We ran DFT (PBEsol) on O-site P (2-fold site) in NaInGe2O6 pyroxene (1/24 substitution) and found that its substitution energy is 5.0 eV.

When Mg-site Ni in ilmenite-type MgGeO3 (1/8 substitution) is calculated with DFT (r2SCAN), the substitution energy is 3.9 eV.

We ran vdW-DF-cx on As-site Sn in ZrNi5As (P4/mmm) (1/4 substitution) (remark: doubtful: it includes the strain energy of another functional's geometry) and found that its substitution energy is 1.0 eV.

When B substituting for Al in InGa2AlSb4 (I-42m) (1 in 5) is calculated with hybrid DFT (HSE06) (remark: doubtful: it includes the strain energy of another functional's geometry), the substitution energy is 1.9 eV.

We ran hybrid DFT (HSE06) on O-site As in ScAl2CNO (R-3m) (1/8 substitution) and found that its substitution energy is 8.6 eV.

We ran hybrid DFT (HSE06) on Y-site Hf (14-fold site) in Y6PtIn2 (P-62m) (1/18 substitution) and found that its substitution energy is 0.5 eV.

When Ag-site Li (site 2 of 2) in AuAg2GeSe4 (I-4) (1/8 substitution) is calculated with hybrid DFT (HSE06), the substitution energy is -1.7 eV.

When Sb substituting for As in LaPdAs (P63/mmc) (1 in 8) is calculated with hybrid DFT (HSE06) (remark: doubtful: it includes the strain energy of another functional's geometry), the substitution energy is 0.5 eV.

We ran DFT (PBEsol) on Zn-site Ni (site 4 of 5) in Sr2PtZn7 (C222) (1/21 substitution) (remark: doubtful) and found that its substitution energy is 0.3 eV.

We ran DFT (LDA) on O-site P in MgCdZn2O4 (I-4) (1/16 substitution) (remark: doubtful: it includes the strain energy of another functional's geometry) and found that its substitution energy is 5.6 eV.

We ran DFT (r2SCAN) on B-site N in AlB2-type PuB2 (P6/mmm) (1/24 substitution) (remark: not the ground state; doubtful: it includes the strain energy of another functional's geometry) and found that its substitution energy is -0.1 eV.

When Si substituting for Al in Ga5AlSb6 (Pmm2) (1 in 4) is calculated with DFT (r2SCAN) (remark: doubtful), the substitution energy is 1.4 eV.

When Mg substituting for Na in KNa2Cu3P2 (R-3m) (1 in 8) is calculated with DFT (r2SCAN), the substitution energy is 0.9 eV.

We ran r²SCAN+SOC on Bi substituting for Ga in rock-salt GaTe (Fm-3m) (1 in 27) (remark: doubtful: it includes the strain energy of another functional's geometry) and found that its substitution energy is 0.6 eV.

We ran hybrid DFT (HSE06) on Sn-site Pd in Sr2SnO4 (P4_2/ncm) (1/4 substitution) (remark: doubtful: it includes the strain energy of another functional's geometry) and found that its substitution energy is 4.2 eV.

When Mo-site Co in La2MoO6 (I4_1/acd) (1/4 substitution) is calculated with BEEF-vdW (remark: doubtful: it includes the strain energy of another functional's geometry), the substitution energy is 7.7 eV.

We ran GAM on Hf-site Zr in Hf2Ti2Al3 (Cmmm) (1/8 substitution) (remark: doubtful: it includes the strain energy of another functional's geometry) and found that its substitution energy is 0.0 eV.

When Zn-site Cu in AgZn2InTe4 (I-42m) (1/8 substitution) is calculated with PET-OMat-S (machine-learned potential), the substitution energy is 0.8 eV.

When Zr-site W in Zr2NiZn3 (P6_3/mmc) (1/12 substitution) is calculated with AM05 (remark: doubtful: it includes the strain energy of another functional's geometry), the substitution energy is 1.6 eV.

When Sn-site Ga (4-fold site) in La2Cu4AlSn3 (C222) (1/9 substitution) is calculated with hybrid DFT (HSE06), the substitution energy is 0.1 eV.

When N-site B (site 2 of 3) in Ti2W3N5 (P-6m2) (1/20 substitution) is calculated with DFT (r2SCAN), the substitution energy is 1.8 eV.

When Al-site Ga in Rh3CuAl2 (P4/mmm) (1/8 substitution) is calculated with hybrid DFT (HSE06), the substitution energy is 0.8 eV.

We ran hybrid DFT (HSE06) on P substituting for S (6-fold site) in Nb3S4 (P63/m) (1 in 16) and found that its substitution energy is 0.6 eV.

We ran hybrid DFT (HSE06) on Al-site Pb (site 4 of 4) in Al2BP2As (P3m1) (1/16 substitution) and found that its substitution energy is 3.3 eV.

When C-site Ga in CSiO4 (P2_1) (1/4 substitution) is calculated with DFT (PBEsol), the substitution energy is -1.1 eV.

We ran PET-OMat-S (machine-learned potential) on Se-site Sb (site 3 of 4) in Ti2WMoSe8 (Imm2) (1/16 substitution) (remark: doubtful: it includes the strain energy of another functional's geometry) and found that its substitution energy is 1.9 eV.

When B-site Al in W2NiB2 (Immm) (1/14 substitution) is calculated with DFT (r2SCAN), the substitution energy is 2.4 eV.

When Al-site Mo in chalcopyrite AgAlTe2 (1/8 substitution) is calculated with hybrid DFT (HSE06), the substitution energy is 3.1 eV.

We ran hybrid DFT (HSE06) on Se-site S (next to 4 Sr and 2 Y) in Sr4YSe5 (I4/m) (1/15 substitution) and found that its substitution energy is -0.1 eV.

We ran r²SCAN+rVV10 on Mn-site Sb in MnNi3S4 (P-43m) (1/4 substitution) and found that its substitution energy is 4.8 eV.

When P-site Ge in AlB4N3P2 (Imm2) (1/10 substitution) is calculated with PET-MAD-S 1.6 (machine-learned potential), the substitution energy is 3.5 eV.

We ran DFT (r2SCAN) on Ni substituting for Pd in MgPt5Pd2 (C2/m) (1 in 8) and found that its substitution energy is 0.3 eV.